scandium trialuminide, [11-2]-oriented open step edge on the (111) face, L12 structure, unreconstructed, one layer high, from the vicinal (132) surface with terraces 5.8 Å wide, lowest-energy edge termination in PBEsol at midway chemical potentials, whose least coordinated atom is Sc with 6 neighbours, with 0.33 more Sc atoms per period than the crystal and its terraces would have, for the Sc atom with 11 neighbours within 3.46 Å by GGA-PBEsol => outward displacement from the bulk site (normal to the vicinal surface) 0.01 Å, mean change in its bond lengths from the bulk 0.3 %, centre of its occupied d states (relative to the Fermi level) -1.68 eV
free-standing Hf0.5Zr0.5O2 slab (parent phase: monoclinic P21/c, orientation: (100), cation layers: 5), Hf and Zr in alternate planes, bare by r²SCAN+rVV10 (remark: not checked against measurements) => surface stress along the cell's 5.21 Å edge (positive if tensile) 1.85 N/m, surface stress perpendicular to the cell's 5.21 Å edge (positive if tensile) 1.57 N/m, magnitude of the shear surface stress along the cell's 5.21 Å edge 2.62 N/m
CC(O)O on Mo(321) by optB88-vdW//rev-vdW-DF2 (remark: the same calculation in rev-vdW-DF2 missed its lab check) => formation energy (against CH4(g), H2O(g) and H2(g)) 0.81 eV
bare Cu(111), O atom (in MoO2; bonded to Mo) of the adsorbed product of the step MoO2Cl* → MoO2* + Cl* (earlier: MoO2Cl2 dissociates at its bond to Cl), coverage 1.14 per nm² by r²SCAN+rVV10 (remark: the product may have lower forms) => bond length O-Mo 1.69 Å, height above the adsorbate-free surface's top heavy atom 3.4 Å
the gas-phase reaction PMe2(NHMe) → PMe2 + NHMe by a collision-limit estimate on r²SCAN-D4//PBE0-D3(BJ) (remark: not checked against measurements) => log10 of an upper bound on the high-pressure rate constant in s⁻¹ (200 °C) -12.2, log10 of an upper bound on the high-pressure rate constant in s⁻¹ (300 °C) -6.7, log10 of an upper bound on the high-pressure rate constant in s⁻¹ (400 °C) -2.9
α-cristobalite SiO2(101) with 4.9 Q³ silanols/nm², surface O atom (bonded to H and Si, and to Al of the adsorbate; 0.2 Å above the adsorbate-free surface's top heavy atom) beside the adsorbed product of the step O-SiMe3* + Al2Me6 → O-Al2Me5* + SiMe4 (earlier: SiMe3(NMe2) binds at O-H and loses NMe2 as HNMe2), coverage 0.61 per nm² by r²SCAN on r²SCAN+rVV10 geometries (remark: the product may have lower forms) => Bader charge of O (ground state) -1.55 e, Bader charge of O (with the core hole, counting its charge) -0.95 e
amorphous In-Ga-Zn-O (In:Ga:Zn = 2:1:1), Zn atom (bonded to 5 O; to 4 O without the defect; 2.35 Å from the defect) at interstitial H (charge +1; as a hydroxyl; nearest metals Zn at 2.3 Å, Ga at 2.4 Å, Zn at 2.9 Å, Zn at 3.0 Å and In at 3.0 Å) by r²SCAN (remark: such values missed their lab check; a learned potential made the glass; the structure isn't a minimum in HSE06) => quadrupole coupling C_Q of ⁶⁷Zn 16.2 MHz, field-gradient asymmetry η 0.21
θ-alumina, vacancy–nitrogen defect pair (Vac_{O}–N_{O}), in its lowest form at each charge by HSE06 (remark: its two charges lie on unlike sites or axes; not checked against measurements) => transition level above valence band (+1/-1) 3.98 eV, pressure coefficient of the transition level's height above the valence band (+1/-1) -5 meV/GPa, pressure coefficient of the transition level's depth below the conduction band (+1/-1) 51 meV/GPa
silicon, boron interstitial (B_{i}), charge -1, C1 but nearly Cs symmetry, atom: the defect's B, with 4 Si as neighbours by r²SCAN => on-site force constant (stiffest axis, with all other atoms held) 23.0 eV/Å², on-site force constant (middle axis, with all other atoms held) 10.4 eV/Å², on-site force constant (softest axis, with all other atoms held) 7.30 eV/Å²
*TiI2 → *TiI + *I on Al3Ti(110) (Al-terminated) by rev-vdW-DF2 (remark: this method puts whole depositions too far uphill) => reaction energy (each species adsorbed separately) 0.56 eV
F⁻-induced Si–Ge bond scission in the SiGe model cluster Si(GeH3)F2-GeH3 in water, 3 further explicit waters, etchant at 1 mol/L, associative path by r²SCAN-D4/SMD//B3LYP-D4 (remark: this method missed its lab check) => Gibbs energy of the reactant complex relative to the separated reactants (25 °C) 30.3 kJ/mol, Gibbs energy of the first intermediate relative to the separated reactants (adduct, 25 °C) -6.3 kJ/mol, Gibbs energy of the second transition state relative to the separated reactants (Si-Ge breaks, 25 °C) 37.1 kJ/mol, Gibbs energy of the second intermediate relative to the separated reactants (with the bond broken and a new group on the center, 25 °C) 27.8 kJ/mol, Gibbs energy of the third intermediate relative to the separated reactants (with the bond broken and a new group on the center, 25 °C) 8.3 kJ/mol, Gibbs energy of the fourth transition state relative to the separated reactants (2 H transfers, 25 °C) 5.3 kJ/mol
InGaZnO4 in a low-density amorphous state at 5.53 g/cm³, O atom (bonded to 1 In, 1 Ga and 1 Zn; 2.82 Å from the defect) at an O vacancy (charge 0; the missing O was bonded to 2 In and 1 Zn; nearest metals In at 1.6 Å, In at 1.9 Å, Zn at 3.4 Å, Zn at 3.4 Å and Zn at 3.5 Å) by r²SCAN (remark: not checked against measurements; a learned potential made the glass; with the core hole its sign may differ) => initial-state O 1s binding-energy shift (relative to its element's mean in the defect-free film) 0.07 eV, initial-state O 1s binding-energy shift (relative to the same atom without the defect) 0.34 eV
gaseous In(OMe) by PBE0-D3(BJ) => dipole moment 1.55 D, HOMO energy -6.70 eV, theoretical HOMO-LUMO gap 5.36 eV, zero-point energy 104.7 kJ/mol, standard entropy at 298 K 306 J/(mol K), harmonic wavenumber of the strongest infrared band 1162 cm-1
disordered RuO2 adlayer on Ru(0001) with surface OH coverage of 3.8 per nm² (model of native RuOx on Ru), MoCl5 adsorbed on a full inhibitor layer of bis(dimethylamino)dimethylsilane (bound by SiMe2(NMe2)2 + H* → SiC4H12N* + C2H7N; 1.9 per nm²), 1.57 nm² cell, gas at 10 Pa by transition-state theory on optB88-vdW//r²SCAN+rVV10 (remark: not checked against measurements; its electronic state is in doubt; one patch of a glass that a learned potential made; the adsorbed precursor is ionized, so this holds only at about one per cell; with estimated vibrations) => log10 of the equilibrium fractional coverage by the intact molecule, ignoring reactions (400 °C) -6.0
free pair of neutral osmium and platinum atoms, lowest electronic state found, spin-unrestricted by scalar-relativistic r²SCAN => net number of unpaired spins (1 Å apart) 4, net number of unpaired spins (1.1 Å apart) 2, net number of unpaired spins (1.2 Å apart) 2, net number of unpaired spins (1.3 Å apart) 0.00, net number of unpaired spins (1.4 Å apart) 0.00, net number of unpaired spins (1.5 Å apart) 0.00
(111)-oriented TiN with O on every N site of the next growth layer and H attached to one of every three such O atoms, Al atom (in C5H14AlO; bonded to O and 2 C, and to O of the surface) of reacted AlMe2(OiPr) (turned into C5H14AlO (with H from the slab, on O)), coverage 1.08 per nm² by r²SCAN ΔSCF on r²SCAN+rVV10 geometries (remark: its lab check passed, but had no case like this; an idealized termination; its calibration, in a metal, may not carry over; other products may be lower; the hole is probably overscreened in this small cell) => core-level Al 2p3/2 binding energy (from the Fermi level, calibrated to one measured line) 74.09 eV
amorphous In-Ga-Zn oxide (In:Ga:Zn = 10:1:1), In atom (bonded to 5 O at 2.07 to 2.21 Å), defect-free, quenched sample 1 by r²SCAN with semicore states (remark: such values missed their lab check, which had only other elements; a learned potential made the glass; the sign means little, as η is near 1) => quadrupole coupling C_Q of ¹¹⁵In 218 MHz
clean W(110), reaction Si2Cl6 → Si(SiCl3)Cl2* + Cl* at a full inhibitor layer of (dimethylamino)trimethylsilane (bound by SiMe3(NMe2) → SiC5H14N* + ½ H2; 2.0 per nm²), 1.48 nm² cell by optB88-vdW//r²SCAN+rVV10 (remark: not checked against measurements; from a constrained structure, not a true saddle; the inhibitors move aside, over an unknown barrier; the top may be a constrained point on the way into the layer) => transition-state energy (relative to the separated reactants) 0.33 eV, shift of the transition-state energy by the inhibitor (inhibited less uninhibited surface, each at its best site) 0.90 eV
free pair of neutral cadmium and mercury atoms, lowest electronic state found, relative to the separate atoms by scalar-relativistic Hartree-Fock (remark: not checked against measurements) => interaction energy (0.9 Å apart) 508.1 eV, interaction energy (1 Å apart) 327.4 eV, interaction energy (1.1 Å apart) 213.9 eV, interaction energy (1.2 Å apart) 142.5 eV, interaction energy (1.3 Å apart) 95.86 eV, interaction energy (1.4 Å apart) 63.95 eV
otherwise H-covered 4H-SiC(000-1) with bilayer steps, reaction AlCl3(g) → AlCl2* + Cl* (dissociative adsorption; AlCl2 goes to the Si atom and Cl to the C atom) at an atom of a step's edge and a top atom bonded to it (bare Si and bare C), 2.62 nm² cell by HSE06-D3(BJ)//r²SCAN+rVV10 (remark: r2SCAN+rVV10 missed its lab check on barriers) => activation barrier (from the adsorbed state) 3.20 eV, transition-state energy (relative to the separated reactants) -0.43 eV, reverse barrier 0.94 eV
hexagonal lanthanum oxide, hydrogen–hydrogen defect pair (H_{i}–H_{i}), in its lowest form at each charge by DD-r²SCAN (remark: not checked against measurements) => lowest principal value of the elastic dipole (positive if it expands the crystal) (charge 0) 0.9 eV, middle principal value of the elastic dipole (positive if it expands the crystal) (charge 0) 3.0 eV, highest principal value of the elastic dipole (positive if it expands the crystal) (charge 0) 3.6 eV
H_i in a-In-Zn-O (In:Zn = 1:5), 150-atom sample no. 2 by r²SCAN (remark: a learned potential made the glass; not checked against measurements; the RPA puts such levels lower in energy) => transition level below conduction band (+1/-1, between each charge's most stable site, counting only the hydride at -1) -1.38 eV
fluorinated monoclinic HfO2(-111) surface at a F coverage of 18.3 nm⁻², ligand transfer F* + BCl3 → Cl* + BFCl2, which hands Cl to a top Hf atom (originally bonded to 5 F and 3 O), 1.31 nm² cell by ωB97M-V//r²SCAN+rVV10 (remark: r2SCAN+rVV10 missed its lab check on barriers; a lower path may exist; a surface atom is also pulled from its site; the starting site has a lower form; the surface is metastable, as it has a lower form) => activation barrier (from the adsorbed state) 1.00 eV, transition-state energy (relative to the separated reactants) 0.51 eV, reverse barrier (from the adsorbed products) 0.66 eV
free pair of neutral neon and krypton atoms, lowest electronic state found, spin-unrestricted by scalar-relativistic r²SCAN => net number of unpaired spins (1.6 Å apart) 0.00, net number of unpaired spins (1.8 Å apart) 0.00, net number of unpaired spins (2 Å apart) 0.00, net number of unpaired spins (2.2 Å apart) 0.00, net number of unpaired spins (2.4 Å apart) 0.00, net number of unpaired spins (2.6 Å apart) 0.00
indium arsenide, oxygen atom occupying an arsenic lattice site (O_{As}), charge +1, no free-carrier scattering, 1e20 defects/cm³ by HSE06 (partly with r²SCAN force constants) + T-matrix and Boltzmann transport (remark: the same calculation in r2SCAN missed its lab check on dopants that give free carriers; the defect's scattering is probably a little low) => lattice thermal conductivity at 300 K (with only the defect's force-constant change) 9.68 W/(m K)
CHCCHCHCCH adsorbed on Ru(10-11) by RPBE//rev-vdW-DF2 (remark: the same calculation in rev-vdW-DF2 missed its lab check) => adsorption energy (negative if bound) -4.90 eV, formation energy (against CH4(g) and H2(g)) 6.88 eV
antipolar Pbca-Hf0.5Zr0.5O2 with 6.25% of the host cations replaced by aluminum and 1.56% of the oxygen sites left vacant to compensate, clamped to the polar phase's (001) plane at -2% biaxial strain, in its own lowest orientation, one quasi-random Hf15Zr15Al2O63 cell by LDA (remark: not checked against measurements) => theoretical band gap (counting any defect levels) 3.6 eV
gaseous MgCl(OSiMe3), name: chloro(trimethylsiloxo)magnesium by binary-encounter-Bethe (BEB) theory on Hartree-Fock orbitals with an ωB97M-V threshold (remark: not checked against measurements) => peak total electron-impact ionization cross section 19.0 Å², electron energy at the peak of the ionization cross section 71 eV
aqueous cleavage of the Si-Si bond of Si(BH3⁻)(SiH3)(OH)-SiH3 (a cluster model of silicon with boron) by F⁻, 3 further explicit waters, etchant at 1 mol/L, direct path with no adduct by ωB97M-V/SMD//B3LYP-D4 (remark: this method missed its lab check; the change with temperature is unreliable; continuum solvation is poor at so high a charge) => Gibbs energy barrier at 80 °C (largest rise from the reactants or any minimum reached first) 88.4 kJ/mol, log10 of the Eyring rate per bond in s⁻¹ (80 °C, 1 mol/L of etchant) -0.2
m-zirconia, gallium atom occupying a zirconium lattice site (Ga_{Zr}), with the pure elements as reservoirs by r²SCAN with HSE06 band edges (remark: not checked against measurements) => formation energy with Fermi level in mid gap 6.41 eV, most stable charge with Fermi level in mid gap -1 e
amorphous Si3N4 with 4.3 NH2 and 4.3 NH per nm², reaction [CH3O3S]* + MoO2Cl2 → Cl* + [CH3O3S]MoO2Cl at a full inhibitor layer of methanesulfonic acid (bound by MeSO3H + NH2* → CH3SO3* + NH3; 3.4 per nm²), less one molecule per cell,, 1.16 nm² cell, gas at 10 Pa by transition-state theory on r²SCAN+rVV10 (remark: not checked against measurements; its edge-sharing tetrahedra may be unusually reactive; one patch of a glass that a learned potential made; the slab has a lower form; with estimated vibrations) => log10 of the prefactor of the reaction from the adsorbed state in s⁻¹ (400 °C) 13.2, log10 of the rate constant of the reaction from the adsorbed state in s⁻¹ (400 °C) -5.3
amorphous Ta2O5 with 4.7 OH per nm², carrying the product of MoCl5 → MoCl4* + Cl* (with one of the surface's O pulled off it and onto the Mo in the product's settled form), reaction MoOCl4* + H2 → MoHCl4(OH)*, 1.27 nm² cell by r²SCAN+rVV10 (remark: not checked against measurements; a higher saddle may lie on the way; one patch of a glass that a learned potential made; the precursor's own reaction is doubtful; the reference surface relaxed to a lower form; the slab has a lower form) => activation barrier (from the adsorbed state) 1.85 eV, transition-state energy (relative to the separated reactants) 1.75 eV